Task: estimate the DFT-LDA result for a (110)-oriented surface of Ag2Mn2AsS6 (C2/m) (5.1 Å thick film) (remark: not the ground state).
Answer: DOS near EF (about ±0.2 eV) 0.476 states/eV per atom, spin polarisation in the vicinity of the Fermi level 96.71 % and largest local spin magnetic moment μ_spin 3.733 μ_B

Task: estimate the HSE06 hybrid DFT result for Sn8Ge7Si (P1).
Answer: DOS near EF (about ±0.4 eV) 0.056 states/eV per atom

Task: estimate the r2SCAN meta-GGA result for a substitutional vanadium impurity at the molybdenum site (next to 2 Mo, 6 Si and 4 Ta) in TaMo2TiSi4 (Pmm2) (1 out of 8).
Answer: a 3.100 Å, unit cell dimension b 7.965 Å, cell length c 4.782 Å, mean dopant–neighbour distance over the 12 closest atoms 2.753 Å and relative change in mean atomic volume -0.616 %

Task: estimate the r2SCAN+SOC result for a neutral Zn vacancy in Sr3ZnN (Pm-3m) (35-atom cell).
Answer: DOS near EF (about ±0.4 eV) 0.692 states/eV per atom

Q: What does r2SCAN meta-GGA give for AlCuRu4Mo2 (R-3m)?
A: The calculated Eg is 0.00 eV.

Task: estimate the rVV10 result for a sheet of LiInI4O12 (P-1) (1 layer).
Answer: ionization potential 7.14 eV

Task: estimate the r2SCAN meta-GGA result for the (110) surface of half-Heusler ZrNiGe (F-43m) (6.2 Å film).
Answer: electron work function 4.00 eV

Q: What does HSEsol give for PbZr2C (P63/mmc)?
A: The DOS near EF (about ±0.2 eV) is 0.350 states/eV per atom.